Simulation summary

HISS predicts that HgZn3S2Se2 (space group #35) has a hole effective mass (harmonic mean over directions) of 0.350 mₑ, a shear modulus (VRH average) of 28.94 GPa, a Hill Young's modulus EH of 76.38 GPa, a Poisson's ratio νH in the Hill approximation of 0.320, a speed of sound (longitudinal, polycrystalline) of 4.370 km/s and a shear sound speed (polycrystalline) of 2.251 km/s.
PBEsol predicts that CsLiS (space group P-6m2) (remark: doubtful) has a hole effective mass (harmonic mean over directions) of 1.393 mₑ.
LDA gives CsKRbLaI6 (space group #146) a hole effective mass (harmonic mean over directions) of 5.543 mₑ, a shear modulus (VRH average) of 2.54 GPa, a Hill Young's modulus EH of 6.97 GPa, an elastic constant C11 of 12.79 GPa, an elastic constant C12 of 8.77 GPa and an elastic constant C13 of 6.71 GPa.
r²SCAN+D3(BJ) gives Ir4SeS3F4 (space group R3m) a hole effective mass (harmonic mean over directions) of 1.010 mₑ, a maximum zone-centre phonon frequency ω_max of the modelled cell of 462.3 1/cm and an energy relative to the composition-weighted average of IrSF and IrSeF in their R3m forms of 0.089 meV atom⁻¹.
rMGGAC gives Ba2AuAlO4 (space group #123) (remark: doubtful) a hole effective mass (harmonic mean over directions) of 1.402 mₑ.
LDA gives Rb2PoCl6 (space group Fm-3m) a hole effective mass (harmonic mean over directions) of 1.566 mₑ, a shear modulus (VRH average) of 9.97 GPa, a Hill Young's modulus EH of 26.26 GPa, an elastic constant C11 of 33.76 GPa and an elastic constant C12 of 19.02 GPa.
TASK predicts that AlAsO4 (aluminum orthoarsenate) (space group #227) has a hole effective mass (harmonic mean over directions) of 2.547 mₑ.
rev-vdW-DF2 gives BaHfS3 (barium hafnium sulfide) (space group #12) a hole effective mass (harmonic mean over directions) of 0.450 mₑ.
r²SCAN-L gives AgAuZnSiSe4 (space group #82) (remark: doubtful: the gap is so narrow that the bands may be inverted) a hole effective mass (harmonic mean over directions) of 0.783 mₑ.
PBEsol gives Mg5HgO6 (space group #10) a hole effective mass (harmonic mean over directions) of 1.097 mₑ, a shear modulus (VRH average) of 79.11 GPa, a Hill Young's modulus EH of 202.3 GPa, a Poisson's ratio νH in the Hill approximation of 0.279 and a speed of sound (longitudinal, polycrystalline) of 6.764 km/s.
r²SCAN+rVV10 predicts that CaAu2F8 (space group #12) (remark: doubtful) has a hole effective mass (harmonic mean over directions) of 4.754 mₑ.
LDA predicts that AuAlS2 (space group #49) has a hole effective mass (harmonic mean over directions) of 0.285 mₑ.